First-principles data

Compound & System & Functional & Remark & ΔE relative to the O-site average, q = +2 [eV] \\
\hline
an O vacancy in amorphous InGaZnO4 (cooled at 270 K/ps) & mean over O sites bonded to 1 In + 2 Ga & DFT (r2SCAN) & a learned potential made the glass; not checked against measurements & 0.11 \\